First-principles data

N on O's site in amorphous InGaZnO4 of low density (5.24 g/cm³), at an O site originally bonded to Ga at 1.81 Å, Ga at 1.86 Å, Zn at 2.00 Å, Fermi level at the conduction band minimum, against ½N2 and ½O2; DD-PBE0 (remark: a learned potential made the glass; not checked against measurements, and a related check on crystals missed; one site in one model); formation energy in charge state -1 3.96 eV
α-cristobalite SiO2(101) with 4.9 single silanols per nm², Ga atom (in C6H19GaN3; bonded to 3 N, and to O of the surface) of reacted Ga(NMe2)3 (turned into C6H19GaN3 (with H from the slab, on O)), coverage 0.61 per nm²; r2SCAN ΔSCF on r2SCAN+rVV10 geometries (remark: not checked against measurements; other products may be lower); core-level Ga 2p3/2 binding-energy shift (relative to Ga bonded to 3 N in gaseous Ga(NMe2)3) 0.55 eV; initial-state part of the Ga 2p3/2 shift (relative to Ga bonded to 3 N in gaseous Ga(NMe2)3) 0.93 eV; final-state (screening) part of the Ga 2p3/2 shift (relative to Ga bonded to 3 N in gaseous Ga(NMe2)3) -0.38 eV